Computed values

At the LDA level, MgSnP$_2$ (R3m, rhombohedral) shows a formation energy of -0.19 eV/atom.
At the LDA level, HfSnSe$_4$ (P$\bar{3}$m1, trigonal) (using the HfTiSe$_4$ cell parameters) shows a density of states within about 0.2 eV of the Fermi level of 0.158 states/eV per atom.
According to PBE, InI (P63/mmc) has a computed smallest direct gap of 2.115 eV.
At the PBE level, MoSiC$_2$ (P3m1, trigonal) ((0001) plane strained biaxially by +0.8%) shows a lowest optical phonon at the zone centre (negative if imaginary) of 159.5 cm⁻¹.
According to PET-OMat-S+D3(BJ) (machine-learned potential), HfSn3S3Se5 (Pm) has a formation energy of -0.67 eV/atom.
At the PET-OMat-S (machine-learned potential) level, 15R-silicon carbide ((0001) plane strained biaxially by -1%) shows an energy relative to the unstrained cell of 3.883 meV/atom and a mean in-plane stress, positive in tension of -6.054 GPa.
According to LDA, ordered Sn$_{0.5}$Ge$_{0.5}$Se (Cm, monoclinic) has a volume of 23.4 Å³/atom.
According to SevenNet-0 (machine-learned potential), Sr$_2$ZrRuO$_6$ (P4/mmm, tetragonal) has a lowest optical phonon at the zone centre (negative if imaginary) of -78.64 cm⁻¹.